First-principles data

* hexagonal WSiC₂ (P6₃mc, No. 186): r²SCAN+rVV10 theoretical Eg 0.00 eV
* Bi₂Te₂Se, ultrathin sheet: HSE06@PBE theoretical Eg 1.49 eV
* tetragonal ZrCu (P4/nmm, No. 129): r2SCAN meta-GGA theoretical Eg 0.00 eV
* In2AlP2As (Imm2), -3% uniaxial strain along [010], other dimensions held: HSE06@PBE theoretical Eg 1.86 eV
* CuI (P3m1), +1% biaxial strain in the (0001) plane: PBE+D3 theoretical Eg 1.74 eV; vs experimental value: unstrained CuI (sphalerite, F-43m): band gap = 2.95 eV (298 K, direct)
* wurtzite gallium nitride: GW (G₀W₀@PBE) theoretical Eg 2.83 eV; vs experimental value: band gap = 3.4 eV (hexagonal)
* 2H-SiC (P63mc), started as wurtzite: DFT (PBEsol) theoretical Eg 2.12 eV; vs experimental value: band gap = 3.2 eV (2H)
* CaF2 (Fm-3m), +2% biaxial strain in the (001) plane, other dimensions held: PBE0@PBE theoretical Eg 9.98 eV; vs experimental value: unstrained CaF2 (Fm-3m): band gap = 12.2 eV
* hawleyite (cadmium sulfide): GW (G₀W₀@PBE) theoretical Eg 1.93 eV; vs experimental value: band gap = 2.5 eV (cubic, 298 K)
* trigonal GaAl₂PAs₂ (P3m1, No. 156), -1% biaxial strain in the (0001) plane: GW (G₀W₀@PBE) theoretical Eg 1.73 eV
* tetragonal ordered In₀.₂Sc₀.₈N (I4/m, No. 87): DFT (PBE) theoretical Eg 0.99 eV
* tetragonal KAgH₂S₂ (P4̄m2, No. 115), at 8 GPa: HSE06@PBE theoretical Eg 1.40 eV
* Ga2TeSe, sheet: PBEsol+D3(BJ) theoretical Eg 1.65 eV
* tetragonal InGa₂N₃ (I4̄m2, No. 119): HSE06@PBE theoretical Eg 1.79 eV
* 2H-silver gallium oxide, -2.4% biaxial strain in the (0001) plane: GW (G₀W₀@PBE) theoretical Eg 1.64 eV; vs experimental value: unstrained AgGaO2 (β, cristobalite type): band gap = 2.18 eV
* B3 aluminum phosphide, +1.2% biaxial strain in the (110) plane: PBEsol0 theoretical Eg 2.83 eV; vs experimental value: unstrained AlP (F-43m): band gap = 2.49 eV (300 K, indirect)